DFT results

According to r2SCAN+rVV10, Cd substituting for Al (CdAl) in TiMnFeAl [F-43m] (1-in-8 replacement) (remark: doubtful) has a density of states within about 0.4 eV of the Fermi energy of 0.590 states/eV per atom, a spin polarization near the Fermi level of -13.33 %, a net spin magnetisation per cell of 32.84 μB and a maximum spin magnetic moment on a single atom of 3.376 μB. At the BEEF-vdW level, Y<sub>3</sub>CuO [Cmcm] shows a density of states within about 0.4 eV of the Fermi energy of 0.792 states/eV per atom. According to DFT-HSE06, AgZnBi [C2/m] has a density of states within about 0.4 eV of the Fermi energy of 0.205 states/eV per atom. At the DFT-PBEsol level, a neutral Zn vacancy in La5Pd5Zn2 [C2/m] (36-atom cell) shows a density of states within about 0.4 eV of the Fermi energy of 0.685 states/eV per atom. At the BEEF-vdW level, Sc<sub>6</sub>Sn<sub>2</sub>Ge [P31m] shows a density of states within about 0.4 eV of the Fermi energy of 1.329 states/eV per atom. At the DFT-HSE06 level, a neutral missing Mo atom (VMo) (site 1 of 2) in HfTiMo<sub>2</sub>N<sub>2</sub> [Pm] (24 atoms/cell) (remark: doubtful: the average over energy may be far from the value at the Fermi level itself, and can even change the other way) shows a density of states within about 0.4 eV of the Fermi energy of 0.320 states/eV per atom. At the PBEsol+SOC level, Ga<sub>8</sub>Al<sub>3</sub> [C2/m] shows a density of states within about 0.4 eV of the Fermi energy of 0.371 states/eV per atom. At the DFT-r2SCAN level, Sc<sub>4</sub>Mn<sub>4</sub>PbSi<sub>3</sub> [I4mm] shows a density of states within about 0.4 eV of the Fermi energy of 0.619 states/eV per atom, a spin polarization near the Fermi level of -21.83 %, a modulus of rigidity (Hill average) of 59.03 GPa, an aggregate Young's modulus Y (VRH) of 142.7 GPa, a maximum spin magnetic moment on a single atom of 3.815 μB and a ΔH<sub>mix</sub> relative to ScMnPb (P4/nmm) and ScMnSi (P4/nmm) of 60.16 meV per atom. According to DFT-PBEsol, Fe5Pt3 [Cmmm] has a density of states within about 0.4 eV of the Fermi energy of 1.020 states/eV per atom, a spin polarization near the Fermi level of -30.55 % and a maximum spin magnetic moment on a single atom of 2.774 μB. At the DFT-PBEsol level, Nb<sub>4</sub>NiP [P4/mcc] shows a density of states within about 0.4 eV of the Fermi energy of 0.849 states/eV per atom. At the DFT-HSE06 level, vanadium substituting for Hf (4-fold site) in Hf<sub>2</sub>Ti<sub>6</sub>C<sub>5</sub> [Cm] (1-in-4 replacement) shows a density of states within about 0.4 eV of the Fermi energy of 0.331 states/eV per atom. According to r2SCAN+D4+SOC, a neutral missing Ga atom (VGa) (next to 2 Ga) in La<sub>3</sub>Ga<sub>3</sub>Al [P-1] (28 atoms/cell) has a density of states within about 0.4 eV of the Fermi energy of 0.735 states/eV per atom. At the DFT-PBEsol level, MnPb<sub>2</sub> [I4/mcm] (remark: not the ground state) shows a density of states within about 0.4 eV of the Fermi energy of 0.770 states/eV per atom, a spin polarization near the Fermi level of -28.77 % and a maximum spin magnetic moment on a single atom of 3.224 μB. At the DFT-r2SCAN level, Ge substituting for In (GeIn) (next to 6 Cu and 6 In) in CuIn [C2/m] (1-in-15 replacement) shows a density of states within about 0.4 eV of the Fermi energy of 0.246 states/eV per atom. At the DFT-r2SCAN level, Ca<sub>3</sub>Mg<sub>2</sub>Au<sub>3</sub> [P-31m] shows a density of states within about 0.4 eV of the Fermi energy of 0.514 states/eV per atom. At the DFT-r2SCAN level, TiNb2Si5Ge [C2] shows a density of states within about 0.4 eV of the Fermi energy of 0.274 states/eV per atom, a modulus of rigidity (Hill average) of 139.1 GPa, an aggregate Young's modulus Y (VRH) of 327.1 GPa, a ΔH<sub>mix</sub> relative to TiNb<sub>2</sub>Ge<sub>6</sub> (C222) and TiNb<sub>2</sub>Si<sub>6</sub> (C222) of 10.84 meV per atom, a Poisson's ratio (Voigt–Reuss–Hill average) of 0.175 and a longitudinal sound speed in the polycrystalline material of 7.924 km s⁻¹. According to DFT-HSE06, neutral N in an interstitial position (N<sub>i</sub>) in SrPdRhGe<sub>2</sub> [P4/nmm] (30 atoms/cell) has a density of states within about 0.4 eV of the Fermi energy of 0.294 states/eV per atom. At the OFR2 level, CrRu<sub>2</sub> [Pnma] shows a density of states within about 0.4 eV of the Fermi energy of 0.856 states/eV per atom. At the DFT-PBEsol level, Sr<sub>2</sub>Cu<sub>3</sub>O<sub>5</sub> [Cmmm] shows a density of states within about 0.4 eV of the Fermi energy of 0.271 states/eV per atom. According to DFT-PBEsol, Ir substituting for Ni in Ni3C [R-3c] (1 in 24) has a density of states within about 0.4 eV of the Fermi energy of 0.628 states/eV per atom. At the DFT-HSE06 level, Hf substituting for Nb (HfNb) in CrTi<sub>2</sub>NbN<sub>4</sub> [P2/m] (1-in-4 replacement) shows a density of states within about 0.4 eV of the Fermi energy of 0.200 states/eV per atom, a spin polarization near the Fermi level of -34.84 %, a net spin magnetisation per cell of 8.973 μB and a maximum spin magnetic moment on a single atom of 2.450 μB. According to DFT-PBEsol, TiCr<sub>3</sub>C<sub>2</sub>N<sub>2</sub> [C2/m] (remark: doubtful: it relaxed to a cell whose proportions differ from the given one's by over 8%) has a density of states within about 0.4 eV of the Fermi energy of 0.480 states/eV per atom. According to DFT-HSE06, a neutral Zn-on-Sc antisite (next to 4 Al, 1 Pd and 3 Zn) in Sc4PdZnAl2 [R-3m] (32-atom cell) has a density of states within about 0.4 eV of the Fermi energy of 0.436 states/eV per atom. According to vdW-DF-cx, Li substituting for Cu (LiCu) (site 1 of 3) in Co<sub>7</sub>Cu<sub>3</sub> [P3m1] (8.33% Li-doped) has a density of states within about 0.4 eV of the Fermi energy of 0.872 states/eV per atom, a spin polarization near the Fermi level of -46.87 %, a net spin magnetisation per cell of 43.11 μB and a maximum spin magnetic moment on a single atom of 1.558 μB. At the DFT-HSE06 level, P substituting for Pd (PPd) in hexagonal PdTe (1-in-16 replacement) shows a density of states within about 0.4 eV of the Fermi energy of 0.433 states/eV per atom. According to DFT-PBEsol, Ti<sub>3</sub>InN [Cmmm] has a density of states within about 0.4 eV of the Fermi energy of 0.660 states/eV per atom. According to WC, Hf substituting for La (HfLa) in La<sub>2</sub>Cu<sub>2</sub>O<sub>5</sub> [P4<sub>2</sub>/m] (1-in-8 replacement) has a density of states within about 0.4 eV of the Fermi energy of 0.361 states/eV per atom. According to HISS, Fe substituting for Al (FeAl) (6-fold site) in Pt<sub>2</sub>Al<sub>3</sub> [P-3m1] (1-in-18 replacement) has a density of states within about 0.4 eV of the Fermi energy of 0.177 states/eV per atom, a spin polarization near the Fermi level of -6.57 %, a net spin magnetisation per cell of 3.696 μB and a maximum spin magnetic moment on a single atom of 3.519 μB. At the DFT-r2SCAN level, a neutral missing Zn atom (VZn) (12-fold site) in CaZn<sub>2</sub> [P6<sub>3</sub>/mmc] (36 atoms/cell) shows a density of states within about 0.4 eV of the Fermi energy of 0.435 states/eV per atom. At the r2SCAN+SOC level, a neutral missing Nb atom (VNb) (site 4 of 4) in TiNb<sub>4</sub>TaC<sub>6</sub> [P1] (36 atoms/cell) shows a density of states within about 0.4 eV of the Fermi energy of 0.288 states/eV per atom. At the DFT-r2SCAN level, Sc substituting for Ta (ScTa) in TaMoN [P4/nmm] (1-in-8 replacement) shows a density of states within about 0.4 eV of the Fermi energy of 0.251 states/eV per atom. At the r2SCAN+SOC level, RhCu<sub>4</sub>Ag<sub>4</sub> [I4/mmm] shows a density of states within about 0.4 eV of the Fermi energy of 0.420 states/eV per atom.